Formula & Space group & Case & Functional & Remark & Result \\
\hline
Ti3Al3Si2C4 & P3m1 & neutral Si vacancy (site 2 of 2), 48-atom cell & DFT (PBEsol) & - & average outward displacement of the defect's nearest neighbors 0.013 Å; maximum change in position of a host atom 0.207 Å \\
Nb$_{4}$C$_{3}$(11$\bar{2}$0) surface & R$\bar{3}$m & 7.8 Å thick layer & r2SCAN meta-GGA & - & surface energy per unit area 3.28 J/m² \\
TiV3O8 & Immm & - & DFT (PBEsol) & - & magnetization M 0.25 μB per atom \\
WSTe & R3m & - & r2SCAN+rVV10 & doubtful: it includes the strain energy of another functional's geometry & heat of formation -0.45 eV/atom \\